tetragonal Y$_{4}$Co$_{4}$Si$_{3}$Ge in #107
functional: DFT (LDA)
remark: doubtful: it includes the strain energy of another functional's geometry
E$_{mix}$ (ref. YCoSi and YCoGe, both P4/nmm): 3.723 meV atom⁻¹